Crystal & Symmetry & Theory & Remark & Highest phonon wavenumber at q = 0 (without LO–TO splitting) [1/cm] \\
\hline
W$_3$Co$_3$Pt$_2$ & Pmm2, #25 & EAM (force field) & without LO-TO splitting & 336 \\
MnIr4Ge6 & I-42m & SevenNet-l3i5 (machine-learned potential) & not the ground state; without LO-TO splitting & 300 \\